Formula	System	Functional	Remark	Result
non-polar orthorhombic (Pbcn) HfO2 with C on 1.56% of the anion sites and compensating vacancies on 1.56% of the O sites	stress-free, Hf32CO62 cell	HSE06 on r2SCAN+rVV10 geometries	not checked against measurements	relative energy with respect to the ferroelectric Pca2_1 phase 32.1 meV per formula unit
reaction PtCl2(CO)2* → PtCl2(CO)* + CO* on Si-terminated PtSi(011) (axes b < a < c) precovered with 17.7 Pt per nm²	1.58 nm² cell	rev-vdW-DF2	this method missed its lab check on clean surfaces' barriers; the surface itself rearranges; the clean surface's value is doubtful	transition-state destabilization relative to the clean surface, both energies referenced to the gas (positive = less stable) -1.07 eV
near-interface V_Ge in a SiO<sub>2</sub>/Si<sub>0.75</sub>Ge<sub>0.25</sub>(110) stack (Si<sub>0.75</sub>Ge<sub>0.25</sub> strained to the Si lattice)	4.8 Å into the Si0.75Ge0.25 from interface 1, at a site bonded to 1 Ge + 3 Si	HSE06 hybrid DFT	one site in one model; the defect moves or rebonds away from this site; its rebonding leaves an atom further out short of a bond	net magnetic moment (spin only) in charge state -3 1 Bohr magnetons; minimum Si-Ge distance across the vacancy (q = -3) 2.38 angstrom; largest Hirshfeld atomic magnetic moment, on Si, in charge state -3 0.19 Bohr magnetons
gaseous Y(vinyl)3⁺	doublet, rearranged, cation of: trivinylyttrium	ωB97X-D3(BJ)	-	E<sub>ZPE</sub> 3.461 eV